Relaxed structures from a DFT study of an adatom of Ti on free-standing monolayer WSe2 (2H) under 4% biaxial tension

They can include metastable forms and reference structures, such as a clean host or a free molecule. Learned potentials proposed many of the starting structures, and made any amorphous part.

A slab (Se72TiW36, charge +2, net moment 2 μB), relaxed in r2SCAN+rVV10:
109
Lattice="20.5869 0 0 -10.2934 17.8287 0 0 0 19" pbc="T T F"
Se 3.443 1.988 7.132
Se 6.866 1.987 7.117
Se 10.294 1.985 7.107
Se 13.722 1.987 7.117
Se 17.145 1.987 7.133
Se -1.724 4.95 7.127
Se 1.725 4.95 7.127
Se 5.154 4.952 7.117
Se 8.581 4.953 7.106
Se 12.007 4.954 7.107
Se 15.434 4.952 7.117
Se -3.435 7.923 7.107
Se 0 7.916 7.111
Se 3.436 7.923 7.107
Se 6.867 7.921 7.106
Se 10.294 7.921 7.106
Se 13.721 7.922 7.107
Se -5.15 10.892 7.108
Se -1.717 10.894 7.102
Se 1.718 10.894 7.102
Se 5.15 10.892 7.107
Se 8.582 10.889 7.117
Se 12.006 10.889 7.117
Se -6.868 13.861 7.128
Se -3.437 13.87 7.111
Se 0 13.869 7.103
Se 3.438 13.87 7.111
Se 6.869 13.86 7.128
Se 10.294 13.852 7.132
Se -5.144 16.847 7.127
Se -1.714 16.842 7.107
Se 1.715 16.842 7.108
Se 5.146 16.847 7.129
Se 0 1.991 7.167
Se -8.569 16.832 7.166
Se 8.57 16.833 7.168
W 6.875 0.006 8.74
W 10.294 0.004 8.73
W 13.713 0.006 8.74
W 8.584 2.977 8.733
W 12.004 2.977 8.733
W 0.001 5.942 8.744
W 6.871 5.945 8.733
W 10.294 5.943 8.73
W 13.718 5.945 8.733
W 3.443 5.951 8.74
W 17.145 5.951 8.74
W -1.718 8.914 8.728
W 1.718 8.914 8.727
W 5.151 8.912 8.729
W 8.58 8.906 8.733
W 12.007 8.907 8.734
W 15.437 8.912 8.73
W -3.432 11.884 8.728
W 0.001 11.886 8.723
W 3.433 11.884 8.728
W 6.861 11.872 8.74
W 13.726 11.872 8.74
W -5.147 14.857 8.744
W -1.714 14.859 8.728
W 1.715 14.859 8.728
W 5.147 14.857 8.745
W 0.002 -0.001 8.777
W 3.462 0.023 8.768
W 17.126 0.022 8.769
W 1.75 2.986 8.768
W 5.161 2.979 8.751
W 15.427 2.979 8.752
W 18.838 2.987 8.769
W 10.294 11.87 8.752
W 8.583 14.819 8.768
W 12.005 14.819 8.768
Se -1.713 10.896 10.348
Se 1.714 10.896 10.347
Se 0 13.864 10.348
Se 0 2.038 10.366
Se 3.466 2.001 10.388
Se 6.883 1.986 10.364
Se 10.294 1.983 10.356
Se 13.705 1.986 10.365
Se 17.122 2.001 10.389
Se -1.731 4.985 10.371
Se 1.732 4.985 10.37
Se 5.162 4.968 10.364
Se 8.584 4.955 10.357
Se 12.004 4.956 10.357
Se 15.426 4.968 10.364
Se -3.435 7.934 10.355
Se 0.001 7.933 10.354
Se 3.436 7.934 10.355
Se 6.865 7.922 10.355
Se 10.294 7.917 10.357
Se 13.723 7.923 10.356
Se -5.139 10.887 10.355
Se 5.14 10.886 10.355
Se 8.573 10.874 10.364
Se 12.015 10.874 10.365
Se -6.842 13.837 10.37
Se 6.843 13.836 10.371
Se 10.294 13.827 10.388
Se -3.423 13.862 10.354
Se 3.423 13.862 10.354
Se -8.525 16.808 10.366
Se -5.111 16.836 10.371
Se -1.704 16.836 10.355
Se 1.705 16.836 10.355
Se 5.111 16.836 10.371
Se 8.529 16.808 10.366
Ti -10.292 17.826 11.898

A slab (Se72TiW36, charge +2, net moment 2 μB), relaxed in r2SCAN+rVV10:
109
Lattice="20.5869 0 0 -10.2934 17.8287 0 0 0 19" pbc="T T F"
Se 3.446 1.979 7.34
Se 6.868 1.978 7.311
Se 10.289 1.978 7.311
Se 13.711 1.979 7.34
Se 1.722 4.965 7.34
Se 5.153 4.955 7.31
Se 8.579 4.953 7.299
Se 12.004 4.955 7.31
Se 15.435 4.965 7.34
Se -3.429 7.915 7.337
Se -0.001 7.914 7.337
Se 3.433 7.929 7.311
Se 6.864 7.923 7.299
Se 10.293 7.923 7.299
Se 13.724 7.929 7.311
Se -5.145 10.896 7.319
Se -1.715 10.892 7.323
Se 1.715 10.895 7.319
Se 5.143 10.891 7.311
Se 8.579 10.888 7.31
Se 12.014 10.891 7.311
Se -6.869 13.872 7.337
Se -3.433 13.868 7.323
Se 0.003 13.868 7.323
Se 3.439 13.872 7.337
Se 6.854 13.855 7.34
Se 10.302 13.855 7.34
Se -5.155 16.841 7.337
Se -1.715 16.837 7.319
Se 1.725 16.841 7.337
Se -1.715 4.924 7.398
Se -8.601 16.852 7.398
Se 5.171 16.852 7.398
Se 0 1.981 7.453
Se 17.157 1.98 7.453
Se 8.578 16.838 7.453
W 6.868 0.004 8.944
W 10.289 0.004 8.944
W 5.172 2.979 8.943
W 8.578 2.977 8.93
W 11.986 2.979 8.943
W 6.87 5.947 8.926
W 10.287 5.946 8.925
W 3.451 5.96 8.943
W 13.706 5.959 8.943
W 1.723 8.917 8.944
W 5.152 8.911 8.93
W 8.578 8.906 8.926
W 12.005 8.911 8.929
W 15.434 8.917 8.944
W -3.431 11.885 8.944
W 0.001 11.885 8.944
W 3.433 11.878 8.944
W 6.858 11.86 8.943
W 10.3 11.86 8.943
W 13.724 11.879 8.944
W -1.715 14.857 8.944
W 3.443 0.003 8.982
W 13.713 0.003 8.982
W 1.798 3.018 8.985
W 15.36 3.017 8.985
W 0.01 5.95 8.982
W 17.147 5.951 8.981
W -1.715 8.917 8.954
W 5.145 14.845 8.982
W 8.578 14.763 8.985
W 12.012 14.845 8.982
W -5.143 14.855 8.954
W 1.713 14.855 8.954
W -1.716 2.986 9.075
W -10.28 17.821 9.074
W 6.85 17.821 9.075
Se 3.507 1.994 10.595
Se 6.883 1.987 10.563
Se 10.274 1.987 10.563
Se 13.651 1.994 10.595
Se 0.167 2.077 10.647
Se 16.988 2.077 10.65
Se -1.715 5.012 10.633
Se 1.765 5.01 10.595
Se 5.172 4.966 10.56
Se 8.579 4.958 10.551
Se 11.985 4.966 10.56
Se 15.392 5.01 10.594
Se -3.44 7.948 10.581
Se 0.01 7.947 10.581
Se 3.447 7.938 10.563
Se 6.868 7.92 10.551
Se 10.289 7.92 10.551
Se 13.71 7.938 10.563
Se -5.146 10.895 10.566
Se -1.715 10.901 10.57
Se 1.716 10.895 10.567
Se 5.143 10.874 10.563
Se 8.579 10.866 10.56
Se 12.014 10.874 10.563
Se -6.845 13.847 10.581
Se 3.415 13.846 10.581
Se 6.837 13.795 10.595
Se 10.32 13.795 10.595
Se -3.425 13.863 10.57
Se -0.005 13.863 10.57
Se 8.578 16.645 10.647
Se -8.526 16.808 10.633
Se -5.121 16.834 10.581
Se -1.715 16.838 10.567
Se 1.691 16.833 10.581
Se 5.095 16.808 10.633
Ti 18.872 0.99 11.701

A slab (Se72TiW36, net moment 2 μB), relaxed in r2SCAN+rVV10:
109
Lattice="20.5869 0 0 -10.2934 17.8287 0 0 0 19" pbc="T T F"
Se 3.448 1.99 7.14
Se 6.868 1.984 7.136
Se 10.294 1.984 7.127
Se 13.72 1.984 7.136
Se 17.14 1.99 7.14
Se -1.722 4.955 7.144
Se 1.723 4.955 7.144
Se 5.153 4.955 7.136
Se 8.581 4.954 7.125
Se 12.007 4.954 7.125
Se 15.435 4.955 7.136
Se -3.433 7.928 7.125
Se 0.001 7.922 7.133
Se 3.434 7.928 7.125
Se 6.866 7.922 7.127
Se 10.294 7.921 7.126
Se 13.722 7.922 7.127
Se -5.144 10.892 7.126
Se -1.715 10.896 7.124
Se 1.716 10.896 7.124
Se 5.145 10.892 7.126
Se 8.579 10.89 7.137
Se 12.009 10.89 7.137
Se 10.294 13.849 7.141
Se -6.863 13.86 7.144
Se -3.432 13.868 7.133
Se 0 13.866 7.124
Se 3.433 13.868 7.133
Se 6.864 13.859 7.144
Se -5.141 16.843 7.144
Se -1.711 16.838 7.125
Se 1.712 16.838 7.125
Se 5.142 16.843 7.144
Se 0.001 1.97 7.219
Se -8.587 16.844 7.22
Se 8.588 16.844 7.219
W 10.294 0.002 8.745
W 8.585 2.978 8.748
W 12.003 2.978 8.748
W 6.871 5.946 8.748
W 10.294 5.943 8.746
W 13.717 5.946 8.748
W -5.148 8.914 8.745
W -1.718 8.919 8.746
W 1.719 8.918 8.746
W 5.149 8.914 8.745
W 8.58 8.906 8.749
W 12.008 8.906 8.749
W -3.428 11.881 8.746
W 0 11.886 8.743
W 3.429 11.881 8.746
W -1.71 14.858 8.746
W 1.711 14.858 8.746
W 3.479 0.039 8.777
W 6.88 -0.001 8.753
W 13.708 -0.001 8.753
W 17.109 0.039 8.777
W 1.774 2.993 8.777
W 5.157 2.977 8.763
W 15.431 2.977 8.763
W 18.815 2.993 8.777
W 0 5.947 8.76
W -3.438 5.958 8.753
W 3.439 5.958 8.753
W -6.852 11.872 8.753
W 6.853 11.872 8.753
W 10.294 11.875 8.764
W 8.588 14.797 8.777
W 11.999 14.797 8.777
W -5.143 14.856 8.76
W 5.144 14.855 8.76
W 0.001 0 8.864
Se 3.468 2.002 10.405
Se 6.882 1.984 10.371
Se 10.294 1.982 10.366
Se 13.706 1.984 10.371
Se 17.12 2.002 10.405
Se 0.001 2.087 10.4
Se -1.732 4.986 10.38
Se 1.733 4.986 10.38
Se 5.159 4.968 10.371
Se 8.583 4.955 10.368
Se 12.005 4.955 10.369
Se 15.429 4.967 10.371
Se -3.434 7.936 10.369
Se 0.001 7.936 10.366
Se 3.435 7.936 10.369
Se 6.864 7.923 10.367
Se 10.294 7.918 10.369
Se 13.724 7.923 10.367
Se -5.138 10.887 10.369
Se -1.713 10.897 10.365
Se 1.714 10.897 10.365
Se 5.139 10.887 10.369
Se 8.571 10.877 10.372
Se 12.017 10.877 10.372
Se -6.842 13.836 10.38
Se 6.842 13.835 10.381
Se 10.294 13.826 10.406
Se -3.42 13.861 10.366
Se 0 13.864 10.365
Se 3.421 13.861 10.366
Se -8.486 16.786 10.401
Se -5.109 16.837 10.38
Se -1.703 16.835 10.369
Se 1.704 16.835 10.369
Se 5.11 16.836 10.38
Se 8.488 16.786 10.398
Ti 0 0 11.876

A slab (Se72TiW36), relaxed in r2SCAN+rVV10:
109
Lattice="20.5869 0 0 -10.2934 17.8287 0 0 0 19" pbc="T T F"
Se 10.288 1.985 7.629
Se 13.73 1.977 7.612
Se 0.104 2.207 7.632
Se 12.009 4.953 7.628
Se 15.447 4.951 7.612
Se -1.71 5.05 7.606
Se 13.719 7.928 7.629
Se -3.434 7.961 7.616
Se 0.018 7.955 7.644
Se -5.153 10.911 7.635
Se -1.719 10.911 7.629
Se 1.716 10.895 7.644
Se 3.413 13.836 7.643
Se -0.015 13.862 7.629
Se 8.432 16.637 7.63
Se -1.732 16.837 7.634
Se 1.682 16.823 7.616
Se 5.063 16.784 7.605
Se 6.857 1.994 7.679
Se 17.204 1.954 7.657
Se 5.159 4.947 7.699
Se 1.767 5.011 7.7
Se 8.579 4.956 7.656
Se 3.45 7.936 7.672
Se 6.871 7.92 7.675
Se 10.291 7.923 7.656
Se 5.147 10.874 7.672
Se 8.589 10.89 7.699
Se 11.996 10.895 7.68
Se 6.838 13.795 7.701
Se -6.903 13.9 7.747
Se -3.454 13.88 7.657
Se -5.196 16.858 7.747
Se 3.442 1.95 7.784
Se 10.326 13.876 7.785
Se -8.797 16.966 8.085
W 19.895 0.399 9.17
W 12.019 2.965 9.239
W 15.446 2.968 9.231
W -1.664 3.126 9.25
W 13.736 5.939 9.239
W -3.441 5.985 9.235
W -5.148 8.923 9.245
W 6.751 17.707 9.249
W -0.008 17.826 9.245
W 3.389 17.817 9.234
W 6.902 0.006 9.293
W 5.181 2.984 9.345
W 8.597 2.976 9.275
W 6.881 5.946 9.298
W 10.305 5.937 9.267
W -0.001 6 9.28
W 3.46 5.987 9.318
W -1.716 8.937 9.25
W 1.721 8.935 9.278
W 5.154 8.911 9.298
W 8.586 8.899 9.298
W 12.015 8.897 9.275
W 6.84 11.84 9.318
W 13.739 11.85 9.294
W -3.429 11.887 9.261
W -0.006 11.889 9.256
W 3.417 11.872 9.278
W 10.3 11.852 9.345
W -5.124 14.844 9.331
W 1.696 14.847 9.25
W 5.096 14.83 9.28
W -1.715 14.856 9.261
W 1.799 3.086 9.361
W 8.52 14.732 9.361
W 3.491 0.008 9.468
W 12.034 14.803 9.468
Se 17.182 1.965 10.809
Se 6.921 1.985 10.925
Se 10.321 1.976 10.872
Se 13.736 1.978 10.852
Se 8.609 4.949 10.902
Se 12.032 4.94 10.866
Se 15.448 4.945 10.852
Se 5.181 4.983 10.941
Se -1.753 5.063 10.893
Se 1.734 5.078 10.95
Se -3.439 7.949 10.865
Se 6.875 7.918 10.921
Se 10.312 7.9 10.902
Se 13.743 7.904 10.873
Se -0.009 7.971 10.894
Se 3.435 7.963 10.925
Se 12.035 10.844 10.925
Se -5.121 10.868 10.89
Se -1.716 10.902 10.879
Se 1.696 10.907 10.897
Se 5.115 10.874 10.925
Se 8.57 10.852 10.941
Se -3.392 13.845 10.907
Se 6.763 13.79 10.949
Se -0.006 13.865 10.878
Se 3.385 13.852 10.894
Se -1.678 16.831 10.89
Se 1.69 16.833 10.864
Se 5.031 16.815 10.893
Se 3.494 2.038 11.011
Se -0.003 2.281 11.008
Se -6.771 13.743 10.969
Se 10.277 13.787 11.011
Se 8.314 16.693 11.008
Se -4.994 16.823 10.968
Se -8.043 16.53 11.364
Ti -10.084 17.707 11.395

A slab (Se72TiW36, net moment 4 μB), relaxed in r2SCAN+rVV10:
109
Lattice="20.5869 0 0 -10.2934 17.8287 0 0 0 19" pbc="T T F"
Se 3.447 1.99 7.136
Se 6.866 1.984 7.129
Se 10.292 1.982 7.122
Se 13.719 1.984 7.13
Se 17.139 1.989 7.136
Se -1.722 4.954 7.137
Se 1.72 4.953 7.137
Se 5.152 4.953 7.129
Se 8.58 4.952 7.123
Se 12.006 4.953 7.123
Se 15.433 4.953 7.13
Se -3.435 7.925 7.123
Se -0.002 7.921 7.126
Se 3.432 7.924 7.123
Se 6.863 7.921 7.122
Se 10.292 7.92 7.123
Se 13.721 7.922 7.122
Se -5.148 10.891 7.123
Se -1.717 10.894 7.121
Se 1.714 10.894 7.121
Se 5.145 10.891 7.123
Se 8.578 10.887 7.13
Se 12.006 10.888 7.13
Se 10.291 13.846 7.136
Se -6.864 13.859 7.138
Se -3.433 13.866 7.126
Se -0.001 13.865 7.121
Se 3.431 13.866 7.126
Se 6.861 13.859 7.137
Se -5.143 16.84 7.137
Se -1.714 16.838 7.123
Se 1.712 16.838 7.123
Se 5.141 16.84 7.138
Se 0 1.968 7.202
Se -8.588 16.842 7.202
Se 8.586 16.843 7.2
W 6.874 0.002 8.747
W 10.292 0.001 8.741
W 13.711 0.002 8.748
W 8.582 2.974 8.744
W 12.002 2.974 8.744
W 6.867 5.945 8.744
W 10.293 5.942 8.742
W 13.718 5.945 8.744
W 3.439 5.951 8.747
W 17.145 5.951 8.748
W -1.718 8.916 8.741
W 1.715 8.916 8.741
W 5.147 8.911 8.741
W 8.577 8.906 8.744
W 12.008 8.906 8.744
W 15.437 8.912 8.741
W -3.43 11.883 8.741
W -0.001 11.885 8.739
W 3.428 11.883 8.741
W 6.857 11.871 8.748
W 13.727 11.871 8.748
W -1.714 14.855 8.741
W 1.712 14.855 8.741
W 3.471 0.033 8.767
W 17.114 0.031 8.767
W 1.764 2.989 8.768
W 5.159 2.978 8.757
W 15.426 2.977 8.757
W 18.822 2.988 8.768
W -0.001 5.948 8.753
W 10.292 11.869 8.757
W 8.584 14.804 8.767
W 11.999 14.804 8.768
W -5.142 14.852 8.753
W 5.14 14.852 8.753
W 10.292 17.827 8.844
Se 3.465 2 10.393
Se 6.878 1.984 10.368
Se 10.292 1.98 10.363
Se 13.706 1.983 10.368
Se 17.121 1.998 10.392
Se -0.001 2.076 10.391
Se -1.731 4.982 10.372
Se 1.729 4.982 10.372
Se 5.158 4.964 10.367
Se 8.581 4.953 10.363
Se 12.004 4.954 10.363
Se 15.427 4.964 10.368
Se -3.436 7.932 10.362
Se -0.002 7.933 10.363
Se 3.433 7.931 10.362
Se 6.861 7.922 10.362
Se 10.292 7.918 10.363
Se 13.723 7.923 10.363
Se -5.142 10.887 10.362
Se -1.715 10.895 10.359
Se 1.712 10.895 10.359
Se 5.139 10.886 10.362
Se 8.571 10.877 10.368
Se 12.012 10.877 10.368
Se -6.844 13.838 10.372
Se 6.842 13.838 10.372
Se 10.291 13.827 10.392
Se -3.423 13.86 10.363
Se -0.001 13.863 10.359
Se 3.421 13.861 10.363
Se -8.493 16.788 10.392
Se -5.114 16.834 10.372
Se -1.707 16.835 10.362
Se 1.705 16.835 10.362
Se 5.112 16.834 10.372
Se 8.493 16.788 10.388
Ti 10.292 17.825 11.879

A slab (Se72TiW36, net moment 2 μB), relaxed in r2SCAN+rVV10:
109
Lattice="20.5869 0 0 -10.2934 17.8287 0 0 0 19" pbc="T T F"
Se 13.707 1.987 7.445
Se 15.427 4.965 7.446
Se -3.432 7.944 7.449
Se 1.697 16.829 7.448
Se 6.849 1.99 7.511
Se 10.278 1.988 7.463
Se 17.142 1.989 7.46
Se 0.032 2.107 7.489
Se 5.147 4.937 7.524
Se -1.72 5.003 7.455
Se 1.743 4.962 7.523
Se 8.567 4.958 7.487
Se 11.993 4.963 7.46
Se 0.015 7.93 7.474
Se 3.445 7.921 7.498
Se 6.866 7.923 7.502
Se 10.284 7.931 7.487
Se 13.711 7.935 7.463
Se -5.143 10.898 7.469
Se -1.708 10.898 7.462
Se 1.726 10.889 7.474
Se 5.156 10.885 7.498
Se 8.592 10.904 7.524
Se 11.994 10.904 7.512
Se 6.867 13.838 7.522
Se -3.433 13.868 7.489
Se 0.002 13.859 7.461
Se 3.432 13.85 7.473
Se 8.482 16.747 7.487
Se -1.716 16.834 7.468
Se 5.099 16.817 7.454
Se 3.433 1.93 7.608
Se -6.876 13.88 7.573
Se 10.339 13.893 7.609
Se -5.163 16.844 7.572
Se -8.672 16.894 7.853
W 6.913 0.001 9.124
W 10.296 -0.001 9.078
W 13.69 0.002 9.067
W 20.236 0.2 9.102
W -1.743 3.044 9.078
W 8.585 2.977 9.107
W 12.001 2.976 9.074
W 15.418 2.984 9.067
W 6.868 5.945 9.125
W 10.29 5.945 9.099
W 13.717 5.948 9.074
W -3.449 5.971 9.068
W -0.004 5.967 9.106
W 3.445 5.962 9.138
W -5.144 8.913 9.079
W -1.713 8.92 9.082
W 1.72 8.92 9.104
W 5.15 8.912 9.122
W 8.579 8.91 9.125
W 12.008 8.907 9.108
W -6.838 11.843 9.125
W -3.415 11.875 9.093
W 0.007 11.882 9.087
W 3.428 11.879 9.104
W 6.852 11.865 9.138
W -1.698 14.849 9.093
W 5.123 14.848 9.105
W 1.712 14.852 9.081
W 6.785 17.816 9.077
W 1.746 3.026 9.182
W 5.162 2.975 9.171
W 10.298 11.873 9.172
W -5.102 14.832 9.162
W 8.545 14.805 9.181
W -8.522 14.786 9.294
W -6.77 17.818 9.293
Se 10.308 1.979 10.706
Se 13.711 1.987 10.688
Se 17.12 2.001 10.683
Se -1.757 5.009 10.706
Se 8.593 4.953 10.732
Se 12.014 4.95 10.702
Se 15.428 4.961 10.689
Se -3.434 7.933 10.699
Se -0.008 7.944 10.719
Se 3.43 7.946 10.745
Se 6.866 7.922 10.746
Se 10.3 7.911 10.732
Se 13.734 7.913 10.707
Se -5.111 10.858 10.721
Se -1.702 10.888 10.709
Se 1.71 10.899 10.721
Se 5.127 10.885 10.745
Se -3.373 13.833 10.739
Se 0.013 13.859 10.709
Se 3.409 13.864 10.718
Se -1.664 16.827 10.721
Se 1.706 16.837 10.698
Se 5.076 16.846 10.705
Se 3.463 2.016 10.832
Se 6.907 1.984 10.754
Se -0.053 2.172 10.795
Se 1.717 5.025 10.764
Se 5.164 4.974 10.765
Se 8.568 10.871 10.766
Se 12.029 10.857 10.755
Se -6.751 13.732 10.799
Se 6.799 13.83 10.764
Se 10.278 13.824 10.832
Se -4.972 16.811 10.799
Se 8.38 16.789 10.794
Se -7.981 16.497 11.233
Ti -10.009 17.66 11.555

A slab (Se72TiW36, net moment 2 μB), relaxed in r2SCAN+rVV10:
109
Lattice="20.5869 0 0 -10.2934 17.8287 0 0 0 19" pbc="T T F"
Se 3.446 1.974 7.327
Se 6.867 1.976 7.304
Se 10.29 1.976 7.304
Se 13.711 1.974 7.326
Se 1.718 4.969 7.327
Se 5.15 4.955 7.299
Se 8.578 4.952 7.29
Se 12.007 4.955 7.299
Se 15.439 4.969 7.326
Se -3.426 7.917 7.329
Se -0.003 7.917 7.329
Se 3.43 7.931 7.302
Se 6.862 7.924 7.29
Se 10.295 7.924 7.29
Se 13.727 7.931 7.302
Se -5.142 10.897 7.313
Se -1.715 10.894 7.319
Se 1.713 10.897 7.313
Se 5.139 10.894 7.302
Se 8.579 10.891 7.3
Se 12.018 10.894 7.302
Se -6.866 13.874 7.331
Se -3.432 13.868 7.319
Se 0.002 13.868 7.32
Se 3.436 13.874 7.331
Se 6.848 13.856 7.324
Se 10.309 13.856 7.325
Se -5.154 16.839 7.33
Se -1.715 16.834 7.314
Se 1.724 16.839 7.33
Se -0.005 1.978 7.444
Se 17.162 1.978 7.444
Se -1.715 4.921 7.391
Se 8.578 16.842 7.446
Se -8.605 16.855 7.396
Se 5.176 16.855 7.397
W 6.868 0 8.934
W 10.289 0 8.934
W 5.167 2.979 8.928
W 8.578 2.976 8.917
W 11.99 2.979 8.928
W 6.869 5.946 8.911
W 10.288 5.946 8.911
W 3.448 5.96 8.928
W 13.709 5.96 8.927
W -5.15 8.918 8.933
W -1.715 8.919 8.944
W 1.72 8.918 8.933
W 5.151 8.913 8.916
W 8.578 8.907 8.911
W 12.007 8.913 8.916
W -6.859 11.88 8.933
W -3.43 11.886 8.936
W 0 11.886 8.936
W 3.429 11.88 8.933
W 6.856 11.864 8.927
W 10.302 11.864 8.927
W -5.141 14.856 8.945
W -1.715 14.857 8.936
W 1.711 14.856 8.945
W 3.449 0.005 8.97
W 13.708 0.005 8.97
W 1.789 3.014 8.957
W 15.367 3.014 8.956
W 0.01 5.955 8.968
W 17.147 5.955 8.968
W 5.145 14.84 8.97
W 8.578 14.765 8.955
W 12.012 14.841 8.97
W 0.004 -0.002 9.064
W 17.154 -0.001 9.064
W -1.715 2.98 9.06
Se 6.879 1.988 10.545
Se 10.277 1.988 10.545
Se 5.168 4.966 10.541
Se 8.578 4.958 10.533
Se 11.989 4.966 10.541
Se 3.446 7.936 10.545
Se 6.868 7.921 10.532
Se 10.289 7.921 10.532
Se 13.711 7.936 10.545
Se 5.143 10.877 10.546
Se 8.579 10.87 10.539
Se 12.014 10.877 10.546
Se 3.495 1.997 10.573
Se 13.662 1.998 10.573
Se -1.715 5.005 10.613
Se 1.762 5.001 10.571
Se 15.395 5.001 10.571
Se -3.438 7.946 10.567
Se 0.008 7.947 10.567
Se -5.146 10.895 10.553
Se -1.715 10.901 10.558
Se 1.716 10.894 10.554
Se -6.846 13.848 10.566
Se 3.416 13.848 10.567
Se 6.845 13.802 10.574
Se 10.312 13.802 10.573
Se -3.425 13.864 10.558
Se -0.005 13.863 10.558
Se -8.532 16.812 10.612
Se -5.122 16.834 10.568
Se -1.715 16.838 10.554
Se 1.692 16.835 10.568
Se 5.102 16.812 10.612
Se 0.172 2.082 10.67
Se 16.985 2.083 10.67
Se 8.579 16.635 10.668
Ti 18.872 0.988 11.71

A slab (Se72TiW36, charge +1, net moment 3 μB), relaxed in r2SCAN+rVV10:
109
Lattice="20.5869 0 0 -10.2934 17.8287 0 0 0 19" pbc="T T F"
Se 3.444 1.988 7.119
Se 6.866 1.985 7.109
Se 10.294 1.984 7.099
Se 13.722 1.985 7.108
Se 17.144 1.988 7.119
Se -1.721 4.949 7.119
Se 1.722 4.949 7.12
Se 5.152 4.953 7.109
Se 8.581 4.954 7.098
Se 12.008 4.953 7.098
Se 15.436 4.953 7.109
Se -3.433 7.924 7.1
Se 0.001 7.918 7.106
Se 3.434 7.924 7.1
Se 6.866 7.922 7.099
Se 10.294 7.921 7.098
Se 13.723 7.922 7.099
Se -5.147 10.893 7.1
Se -1.716 10.894 7.097
Se 1.717 10.894 7.098
Se 5.148 10.893 7.1
Se 8.581 10.891 7.109
Se 12.008 10.89 7.109
Se -6.867 13.863 7.119
Se -3.435 13.869 7.105
Se 0.001 13.867 7.097
Se 3.436 13.869 7.105
Se 6.868 13.863 7.119
Se 10.294 13.852 7.119
Se -5.146 16.845 7.119
Se -1.713 16.84 7.099
Se 1.714 16.84 7.099
Se 5.147 16.844 7.119
Se 0.001 1.966 7.188
Se -8.59 16.846 7.188
Se 8.591 16.845 7.187
W 6.875 0.002 8.729
W 10.294 0.002 8.72
W 13.712 0.002 8.729
W 5.158 2.977 8.74
W 8.584 2.976 8.723
W 12.004 2.976 8.723
W 15.43 2.977 8.74
W 0.001 5.943 8.737
W 6.87 5.945 8.724
W 10.294 5.943 8.721
W 13.718 5.945 8.724
W 3.44 5.952 8.73
W 17.148 5.952 8.73
W -1.717 8.916 8.721
W 1.718 8.916 8.721
W 5.15 8.913 8.721
W 8.58 8.907 8.724
W 12.008 8.907 8.724
W 15.439 8.913 8.721
W -3.43 11.883 8.721
W 0.001 11.885 8.718
W 3.431 11.883 8.721
W 6.859 11.873 8.73
W 10.294 11.874 8.74
W 13.73 11.873 8.73
W -5.145 14.856 8.736
W -1.713 14.858 8.721
W 1.714 14.858 8.721
W 5.146 14.856 8.737
W 0 -0.001 8.836
W 3.468 0.033 8.756
W 17.12 0.032 8.756
W 1.763 2.986 8.757
W 18.826 2.986 8.757
W 8.589 14.809 8.756
W 11.999 14.81 8.756
Se 10.294 1.982 10.344
Se 8.583 4.955 10.345
Se 12.005 4.955 10.345
Se -3.434 7.933 10.346
Se 0.001 7.933 10.346
Se 3.436 7.934 10.346
Se 6.864 7.923 10.345
Se 10.294 7.918 10.346
Se 13.724 7.923 10.345
Se -5.139 10.887 10.346
Se -1.713 10.896 10.341
Se 1.714 10.896 10.341
Se 5.141 10.887 10.346
Se -3.422 13.862 10.345
Se 0.001 13.864 10.341
Se 3.423 13.862 10.345
Se -1.705 16.836 10.345
Se 1.706 16.836 10.345
Se 3.467 2.001 10.384
Se 6.882 1.985 10.351
Se 13.706 1.985 10.351
Se 17.121 2.001 10.383
Se 0 2.073 10.388
Se -1.731 4.982 10.361
Se 1.732 4.982 10.361
Se 5.16 4.966 10.352
Se 15.428 4.966 10.351
Se 8.573 10.877 10.351
Se 12.015 10.877 10.351
Se -6.844 13.837 10.36
Se 6.845 13.837 10.36
Se 10.294 13.826 10.383
Se -8.497 16.792 10.387
Se -5.112 16.837 10.36
Se 5.113 16.837 10.36
Se 8.499 16.792 10.386
Ti -10.293 17.827 11.903
